compound; case; method; remark; result
bond-breaking step HCHO* → HCO* + H* on bromine-precovered molybdenum (110), 6.2 Br nm⁻²; 1.12 nm² cell; r²SCAN+rVV10//rev-vdW-DF2; the same calculation in rev-vdW-DF2 missed its lab check on clean surfaces' barriers; "E_TS − E_IS, with the adsorbed reactant as initial state 0.31 eV; reverse reaction barrier with respect to separately adsorbed products 1.14 eV; E_TS(covered) − E_TS(clean), both relative to the gas phase 0.58 eV"
NH₃(ads) → NH₂(ads) + H(ads) on Ru(0001) at a C₂H₅ precoverage of 5.9 nm⁻²; 1.02 nm² cell; optB88-vdW//rev-vdW-DF2; the same calculation in rev-vdW-DF2 missed its lab check on clean surfaces' barriers; "E_TS − E_IS, with the adsorbed reactant as initial state 1.18 eV; reverse reaction barrier with respect to separately adsorbed products 1.35 eV; energy of the activated complex relative to the reactant in the gas phase 0.71 eV; E_TS(covered) − E_TS(clean), both relative to the gas phase 0.61 eV"
(CH₃)₂NNH₂* dissociation to N(CH₃)₂* + NH₂* on Ir(111) with 3.1 acac/nm² preadsorbed; 1.61 nm² cell, acac: acetylacetonate; optB88-vdW//rev-vdW-DF2; "the same calculation in rev-vdW-DF2 missed its lab check on clean surfaces' barriers; the layer has a lower arrangement that the search missed; the layer rearranges into a higher form than its reference, and a lower one may exist; the search may have missed a lower arrangement of the layer"; E_TS − E_IS, with the adsorbed reactant as initial state 0.42 eV
reaction Rh(cod)(Cp)* → Rh(cyclo[CH2CH2CHCHCH2CHCHCH])(Cp)* + H* on Rh(211) precovered with 1.1 (Cp) per nm²; 1.78 nm² cell, cod: 1,5-cyclooctadiene; RPBE//rev-vdW-DF2; "an adsorbate's ring lies on the surface, and has nearly left its metal; the reactant is unbound in this method, so this means little"; E_TS − E_IS, with the adsorbed reactant as initial state 0.60 eV